Simulation summary

When S7 Se1 V2 W2 (No. 6) is calculated with PBE+D3(BJ), the average bond length from V to its 6 closest atoms is 2.374 angstrom.